First-principles data

Task: estimate the HSE06 result for Ta₂Ti₃Mn (R3̄m) (remark: without LO-TO splitting).
Answer: highest zone-center phonon frequency 350 cm-1

Task: estimate the r2SCAN result for LaTiNO₂ (I2₁2₁2₁) (remark: without LO-TO splitting).
Answer: highest zone-center phonon frequency 859 cm-1

Q: What does HSE06 give for Be₄Te₃Se (Amm2) (+2% (010) biaxial strain) (remark: without LO-TO splitting)?
A: The highest zone-center phonon frequency is 519 cm-1.

Q: What does vdW-DF3-opt2 give for TiCoBi (F-43m) (remark: without LO-TO splitting)?
A: The highest zone-center phonon frequency is 237 cm-1.

Task: estimate the HSE06 result for Cd₅STe₄ (R3m) (-1.6% [11̄00] uniaxial strain) (remark: without LO-TO splitting).
Answer: highest zone-center phonon frequency 269 cm-1

Task: estimate the PBEsol result for TiGeO₄ (P2₁2₁2) (remark: without LO-TO splitting).
Answer: highest zone-center phonon frequency 775 cm-1

Q: What does rev-vdW-DF2 give for FeSi2 (P4/mmm) (-1.6% biaxial strain in the (001) plane) (remark: without LO-TO splitting)?
A: The highest zone-center phonon frequency is 542 cm-1.

Task: estimate the rVV10 result for Ti₂ZrS₄Se₂ (P3m1) (-1% (0001) biaxial strain) (remark: without LO-TO splitting).
Answer: highest zone-center phonon frequency 346 cm-1

Task: estimate the PET-OMat-S (machine-learned potential) result for Ru₂NiPtO₈ (Immm) (remark: without LO-TO splitting).
Answer: highest zone-center phonon frequency 700 cm-1

Q: What does MACE-MPA-0 (machine-learned potential) give for Na3Li2I5 (Imm2) (remark: without LO-TO splitting)?
A: The highest zone-center phonon frequency is 309 cm-1.

Q: What does PET-OMAD-S (machine-learned potential) give for SbInSe2 (R-3m) (remark: without LO-TO splitting)?
A: The highest zone-center phonon frequency is 158 cm-1.

Q: What does r2SCAN give for AlNbO4 (Pnc2) (remark: without LO-TO splitting)?
A: The highest zone-center phonon frequency is 883 cm-1.

Task: estimate the r2SCAN result for CsRbAl₂S₄ (C2) (-3% [010] uniaxial strain, lateral dimensions fixed) (remark: without LO-TO splitting).
Answer: highest zone-center phonon frequency 530 cm-1

Q: What does HSE06 give for delta′-NbN (+1.5% [11̄00] uniaxial strain) (remark: without LO-TO splitting)?
A: The highest zone-center phonon frequency is 688 cm-1.

Q: What does PBEsol give for chalcopyrite AgGaTe₂ (-1.5% [110] uniaxial strain) (remark: without LO-TO splitting)?
A: The highest zone-center phonon frequency is 202 cm-1.

Q: What does r2SCAN give for La6SbAs3Se2 (C2) (remark: without LO-TO splitting)?
A: The highest zone-center phonon frequency is 174 cm-1.